A surface Ta atom (bonded to 5 N and H, and to C of the adsorbate; 0.6 Å below the adsorbate-free surface's top heavy atom) beside intact adsorbed AlMe2(OiPr) on bare cubic TaN(100), distorted (coverage 0.65 per nm²) was studied in RPBE ΔSCF on r²SCAN+rVV10 geometries (remark: its lab check passed, but had no case like this; the thin slab distorts; the surface is metastable, as it has a lower form; the slab is probably too thin, so it may be 0.4 eV off; its calibration, in a metal, may not carry over), where its Ta 4f7/2 BE (vs. EF, one-point calibration to experiment) equals 23.74 eV.